[LAK on r2SCAN geometries] In₂O₃:As (Ia-3, [As] = 9.5×10²⁰ cm⁻³, 3.12% of In sites), r2SCAN cell dimensions of the dopant-free crystal, periodic neutral dopants on 6-coordinate sites with O ligands, local point group 1, spin-orbit effects excluded (remark: not checked against measurements; another form is close in energy, and other methods may prefer it): E_v(doped) − E_v(undoped) for the lowest sublevel of the split edge = -0.289 eV, spectral weight in the lowest-energy level arising from valence band edge splitting = 10 %, change in energy with doping of the next-to-lowest level arising from valence band edge splitting = -0.114 eV, spectral weight (SW) of the second lowest of the levels split from the top of the valence band = 21 %, shift on doping of the third-lowest level of the split valence band edge = -0.029 eV, spectral weight of level 3 (third-lowest in energy) of the split valence band edge = 8 %
[HSE06 on r2SCAN geometries] Zn₂SnO₄ (P₄₁₂₂) with Mo at 3.1×10²¹ cm⁻³ on 25% of Sn sites, neutral dopants in a periodic supercell, undoped r2SCAN lattice parameters, without SOC (remark: not checked against measurements): energy of the lowest majority-spin VBM-derived level relative to the undoped VBM = -0.118 eV, majority-spin VB edge spectral weight in the lowest split component = 28 %, doping-induced shift of the second-lowest level of the split valence band edge (majority spin) = 0.016 eV, share of the valence-band-edge spectral weight in its second-lowest split component (majority spin) = 65 %
[HSE06 on r2SCAN geometries] 4H-SiC:S (P63mc, [S] = 1.3×10²¹ cm⁻³, 2.78% of Si sites), neutral dopants in a periodic cell, on a hexagonal site adjacent to 4 C, pure-host r2SCAN lattice, site symmetry m, spin-orbit coupling excluded (remark: not checked against measurements; another form is close in energy, and other methods may prefer it): E_v(doped) − E_v(undoped) for the lowest sublevel of the split edge = -0.425 eV, spectral weight in the lowest-energy level arising from valence band edge splitting = 9 %, change in energy with doping of the next-to-lowest level arising from valence band edge splitting = -0.040 eV, spectral weight (SW) of the second lowest of the levels split from the top of the valence band = 48 %, shift on doping of the third-lowest level of the split valence band edge = 0.163 eV, spectral weight of level 3 (third-lowest in energy) of the split valence band edge = 32 %
[LAK on r2SCAN geometries] InAs:Hg (F-43m, N_Hg = 2.8×10²⁰ cm⁻³, 1.56% of In sites), neutral dopant repeated periodically, cell clamped at the dopant-free r2SCAN+rVV10 lattice, SO coupling ignored (remark: not checked against measurements): E_v(doped) − E_v(undoped) for the lowest sublevel of the split edge = -0.323 eV, spectral weight in the lowest-energy level arising from valence band edge splitting = 9 %, change in energy with doping of the next-to-lowest level arising from valence band edge splitting = 0.077 eV, spectral weight (SW) of the second lowest of the levels split from the top of the valence band = 90 %
[HSE06 on r2SCAN geometries] InGaZnO4 (R3m) with Pb on 25% of the Zn sites (3.1×10²¹ cm⁻³), crystal with Ga and Zn in separate layers, periodic array of neutral dopants, at the undoped r2SCAN lattice, site symmetry m, no spin-orbit coupling (remark: not checked against measurements; the host is distorted throughout the cell): E_v(doped) − E_v(undoped) for the lowest sublevel of the split edge = -0.405 eV, spectral weight in the lowest-energy level arising from valence band edge splitting = 11 %, change in energy with doping of the next-to-lowest level arising from valence band edge splitting = -0.262 eV, spectral weight (SW) of the second lowest of the levels split from the top of the valence band = 67 %
[LAK on r2SCAN geometries] Si3Ge (P-4m2) with Ga on 0.694% of the Si sites (2.5×10²⁰ cm⁻³), ordered alloy, periodic array of neutral dopants, site beside 2 Si and 2 Ge, at the undoped r2SCAN lattice, site symmetry mm2, no spin-orbit coupling (remark: not checked against measurements; another form is close in energy, and other methods may prefer it): E_v(doped) − E_v(undoped) for the lowest sublevel of the split edge = -0.250 eV, spectral weight in the lowest-energy level arising from valence band edge splitting = 8 %, change in energy with doping of the next-to-lowest level arising from valence band edge splitting = 0.069 eV, spectral weight (SW) of the second lowest of the levels split from the top of the valence band = 90 %
[LAK on r2SCAN geometries] Si₃Ge (P-4m2) with a substitutional N concentration of 1.9×10²⁰/cm³ (0.521% of Si lattice sites), ordered alloy, periodic neutral doping, site next to 4 Si atoms, host r2SCAN lattice, single mirror plane at the site, without spin-orbit coupling (remark: not checked against measurements): energy of the lowest majority-spin VBM-derived level relative to the undoped VBM = -0.020 eV, majority-spin VB edge spectral weight in the lowest split component = 57 %, doping-induced shift of the second-lowest level of the split valence band edge (majority spin) = 0.051 eV, share of the valence-band-edge spectral weight in its second-lowest split component (majority spin) = 35 %
[DFT (r2SCAN)] Si3Ge (P-4m2) with N on 0.694% of the Si sites (2.5×10²⁰ cm⁻³), ordered alloy, periodic array of neutral dopants, site beside 4 Si, at the undoped r2SCAN lattice, site symmetry m, no spin-orbit coupling (remark: not checked against measurements): energy of the lowest majority-spin VBM-derived level relative to the undoped VBM = -0.063 eV, majority-spin VB edge spectral weight in the lowest split component = 9 %, doping-induced shift of the second-lowest level of the split valence band edge (majority spin) = -0.021 eV, share of the valence-band-edge spectral weight in its second-lowest split component (majority spin) = 48 %, shift on doping of the third-lowest level into which the valence band edge splits, majority spin = 0.033 eV, percentage spectral weight of the third-lowest split VBM level, majority-spin channel = 38 %